Calculated properties

compound & symmetry & case & method & calculated band gap [eV] & measured \\
\hline
PbVS3 & Cmc21 & ferromagnetic order & DFT-PBEsol & 0.00 & - \\
Mo4CrSi3 & I4/mcm & - & vdW-DF-C09 & 0.00 & - \\
Ge4Se3Te & Pm & uniaxially strained by +0.8% along [010] & DFT-HSE06 & 1.05 & - \\
AuIn2 & Pnma & +2% biaxial strain in the (010) plane & DFT-PBEsol & 0.00 & unstrained AuIn2 (Fm-3m): band gap = 0 eV (a metal, no gap) \\